Computed values

Formula  System  Functional  Remark  Centroid of the lowest majority-spin Ta d-derived conduction-band level above the VBM [eV]  Lower edge of the lowest majority-spin Ta d band in the conduction band relative to the VBM [eV]  Lowest majority-spin Ta d CB resonance, upper edge above Ev [eV]  Occupancy of the lowest majority-spin Ta d resonance in the conduction band [%]  Ta character of the lowest majority spin Ta d-derived conduction-band level [%]
β-Ga2O3 (space group C2/m) doped with 9.5×10²⁰ cm⁻³ Ta substituting for 2.5% of the Ga  r2SCAN cell dimensions of the dopant-free crystal, periodic neutral dopants on 6-coordinate sites with O ligands, local point group m, spin-orbit effects excluded  LAK on r2SCAN geometries  not checked against measurements  3.33  3.21  3.44  100  76